{"formula": "Rb4CoO2I2", "sg": "Immm, orthorhombic", "xc": "r²SCAN+rVV10", "formation energy per atom [eV/atom]": -1.40}